crystal; space group; case; method; remark; work function [eV]; expt.
orthorhombic calcium ruthenium trioxide; Pnma; (001) facet, 5.3 Å film; r2SCAN meta-GGA; -; 4.0; -
Sc₂Co₃Al; -; (101̄0) thin film, about 9 Å thick (on the ordered crystal's own axes), with Ir for the outermost Co; HSE06 hybrid DFT; doubtful; 3.7; -
Zn3Al; R-3m; (11-20) surface, 7.0 Å film; r2SCAN meta-GGA; -; 4.2; -
Ca₂Mg₄Zn; -; (0001) thin film, about 15 Å thick (on the ordered crystal's own axes); DFT (PBEsol); -; 3.8; -
cubic tungsten(IV) oxide; Fm3̄m; (110) facet, 13.8 Å film; DFT (PBEsol); -; 4.0; WO2 (P21/c): work function = 4.95 eV
tetragonal Cu₂PS₄; I4̄2m; (100) facet, 13.3 Å film; r2SCAN meta-GGA; -; 6.0; -
trigonal MgY₂Rh₃; P3̄m1; (101̄0) facet, 12.1 Å film; r2SCAN meta-GGA; -; 3.5; -
Mn; Cmcm; (010) surface, 13.7 Å film; optB88-vdW; -; 5.1; Mn (I-43m): work function = 4.14 eV (contact potential)
tetragonal HfPdCu; I4mm; (110) facet, 7.1 Å film; HISS; -; 4.3; -
Ti3Ta2C4; C2/m; (001) surface, 6.5 Å film; HSE06 hybrid DFT; -; 3.7; -
orthorhombic HfTi₂C; Cmmm; (100) facet, 4.6 Å film; HSE06 hybrid DFT; -; 3.9; -
L12 TaIr3; Pm-3m; (311) surface, 5.9 Å film; DFT (PBEsol); -; 4.7; -
LaAg4Al2; I4/mmm; (100) surface, 10.4 Å film; HSE06 hybrid DFT; -; 3.7; -
La4YSe5; I4/m; (001) surface, 9.0 Å film; DFT-LDA; -; 2.7; -
tetragonal Pd₂Cu; I4/mmm; (001) facet, 11.0 Å film; DFT (PBEsol); -; 5.2; -
tetragonal SrIrGe₃; I4mm; (100) facet, 11.1 Å film; HSE06 hybrid DFT; -; 3.9; -
Mo₂Pd₃; -; (001) thin film, about 10 Å thick ({100} on the underlying cubic axes), with Ag for the outermost Pd; vdW-DF3-opt1; -; 4.4; -
tetragonal SrRh₂SiAs; I4mm; (100) facet, 6.2 Å film; r2SCAN meta-GGA; -; 3.9; -
ScPd3Au3; R-3; (0001) surface, 9.3 Å film; HSE06 hybrid DFT; -; 4.7; -
tetragonal Rh₃Pd; P4/mmm; (110) facet, 5.7 Å film; r2SCAN meta-GGA; -; 4.9; -
PdAuSnSb; -; (112̄0) thin film, about 8 Å thick, with Si for the outermost Sn; HSE06 hybrid DFT; -; 4.7; -
trigonal Hf₂VCN₂; P3m1; (112̄0) facet, 4.7 Å film; HSE06 hybrid DFT; -; 3.1; -
orthorhombic Ni₆Cu₅Al; Immm; (001) facet, 5.3 Å film; vdW-DF2; -; 5.2; -
RhPt2Al3; -; (110) film, about 8 Å thick, with Ru for the outermost Al; DFT (PBEsol); -; 5.0; -
Ti2Au2C; R-3m; (10-11) surface, 10.5 Å film; DFT (PBEsol); -; 3.8; -
CaLaS2; P4/mmm; (110) surface, 14.3 Å film; r2SCAN meta-GGA; -; 1.9; -
tetragonal La₂AuGe; P4/mmm; (110) facet, 5.1 Å film; r2SCAN+SOC; -; 3.0; -
tetragonal Hf₅Fe₄Zn; P4/mmm; (110) facet, 8.8 Å film; r2SCAN meta-GGA; -; 4.4; -
orthorhombic ZrPdSb; Pnma; (001) facet, 11.9 Å film; mBEEF; -; 3.8; -
tetragonal Ti₄CoCu₃; I4mm; (100) facet, 6.4 Å film; HSE06 hybrid DFT; -; 4.1; -
Zr2Ag3; I4/mmm; (110) surface, 4.7 Å film; DFT (PBEsol); -; 4.1; -
tetragonal LaPtBN; P4/nmm; (100) facet, 7.6 Å film; DFT (PBEsol); -; 3.2; -